Computed values

Ga4Se3S in Cm, two-dimensional (2D) nanosheet, 2 ML by rev-vdW-DF2 (remark: doubtful) → electron affinity (EA) 4.20 eV
RuNiSi2 in P21, (001) surface, 13.7 Å film by PW91 (remark: doubtful: it includes the strain energy of another functional's geometry) → surface energy 1.71 J m-2